Simulation summary

hydrogen at the coincidence-lattice interface of iridium (111) with the (0001) face of β-phase Si3N4, ground-state solute site, one solute per 1.60 nm² of interface, lattice-matched at 25:3 surface cells with a 30° twist, Si3N4 strained by 3.2% and 3.2% by DFT-r2SCAN (remark: an idealized interface, with no sites tried inside the Si3N4) → closest H-N separation at the solute atom 1.04 Å, Bader charge of the H solute 0.38 e, Voronoi polyhedral volume of the H solute atom 9.3 Å3